Task: estimate the r2SCAN result for SnInI2Br (space group Cm, #8).
Answer: volume per atom 40.8 Å³/atom

Task: estimate the r2SCAN result for In2Al2PAs3 (space group R3m).
Answer: volume per atom 24.9 Å³/atom